DFT results

* monoclinic AgAuNi2 in C2/m, #12, (100)-layered antiferromagnetic order: DFT-PBEsol magnetic moment 0.00 μB/atom